First-principles data

crystal, system, method, remark, segregation energy from a substitutional site in bulk Mo (negative if bound) (most stable site) [eV]
In solute at the Σ19 (116)/[1-10] symmetrical tilt grain boundary of bcc Mo, one solute per 0.61 nm² of boundary area, PBEsol, the same calculation in r2SCAN missed its lab check, -1.32